Calculated properties

FeCo2Ni4 in R-3m by EAM (force field) -> bulk modulus B 167 GPa
Ga5AlAs6 in C222 by MACE-MPA-0+D3(BJ) (machine-learned potential) -> bulk modulus B 76 GPa
ScGaN2 in P3m1 by DFT-PBE -> bulk modulus B 146 GPa
TiHfCN in P4/mmm by DFT-PBE -> bulk modulus B 257 GPa